| formula | system | method | remark | Zr 3d5/2 binding energy shift relative to the substrate peak [eV] | initial-state part of BE(Zr 3d5/2) − BE(substrate Zr 3d5/2) [eV] | final-state term of ΔEB(Zr 3d5/2) relative to the substrate peak [eV] |
|---|---|---|---|---|---|---|
| hydroxylated monoclinic ZrO2(-111), with 4.5 bridging OH per nm² | surface Zr atom (bonded to 6 O, and to O of the adsorbate; 1.8 Å below the adsorbate-free surface's top heavy atom) beside reacted acetylacetone (enol) (split into C5H7O2 (on Zr) and H (on O)), coverage 0.75 per nm² | r2SCAN ΔSCF on r2SCAN+rVV10 geometries | its lab check passed, but had no case like this; other products may be lower; less sure for a transition metal in a compound | 0.12 | 0.07 | 0.05 |